Calculated properties

Q: What does harmonic transition-state theory on optB88-vdW//rev-vdW-DF2 give for the reaction Ru(C2H5)Cp(CO)2* + O* → Ru(C2H5)Cp(CO)* + CO2* on Ru(10-11) (remark: the same calculation in rev-vdW-DF2 missed its lab check on barriers; the saddle is only one stage's, and another may be higher; the barrier may be far too high, as the path may not begin at the reactant's lowest pose; DFT didn't follow the whole path)?
A: The common logarithm of the rate constant of the forward reaction in s⁻¹ per site, at 200 °C and unit coverages is -3.3, the common logarithm of the rate constant of the forward reaction in s⁻¹ per site, at 300 °C and unit coverages is -0.5 and the common logarithm of the rate constant of the forward reaction in s⁻¹ per site, at 400 °C and unit coverages is 1.5.

Task: estimate the harmonic transition-state theory on RPBE//rev-vdW-DF2 result for the reaction Rh(hfac)(CO)2* → Rh(hfac)(CO)* + CO* on Rh(111) precovered with 4.5 C2H5 per nm² (1.57 nm² cell, hfac: hexafluoroacetylacetonate) (remark: may be too fast, as any rise to the separated fragments isn't counted; the reactant is unbound in this method, so this means little).
Answer: log10 k_f(200 °C) in s⁻¹ 10.1, log10 k_f(300 °C) in s⁻¹ 10.6 and log10 k_f(400 °C) in s⁻¹ 10.9

Q: What does harmonic transition-state theory on RPBE//rev-vdW-DF2 give for the reaction MoH2Cp2* → MoHCp2* + H* on Mo(110) precovered with 1.1 (Cp) per nm² (slab cell with a surface area of 1.75 nm²) (remark: an adsorbate's ring lies on the surface, and has nearly left its metal; it may split as it lands; may be too fast, as any rise to the separated fragments isn't counted)?
A: The log10 k_f(200 °C) in s⁻¹ is 12.1.

Task: estimate the harmonic transition-state theory on r²SCAN+rVV10//rev-vdW-DF2 result for adsorbed SiH3CH3 splitting into adsorbed CH3 and adsorbed SiH3 on the Si-terminated (111) facet of CoSi2, precovered with 3.6 CO nm⁻² (slab cell with a surface area of 1.12 nm²) (remark: the same calculation in rev-vdW-DF2 missed its lab check on clean surfaces' barriers).
Answer: log10 k_f(200 °C) in s⁻¹ -5.8, log10 k_f(300 °C) in s⁻¹ -2.8, log10 k_f(400 °C) in s⁻¹ -0.7, log10 of the reverse reaction rate per site in s⁻¹ at unit coverages and 300 °C -7.2 and log₁₀ of the reaction probability per gas-surface collision at 300 °C, without blocking by the layer -15.1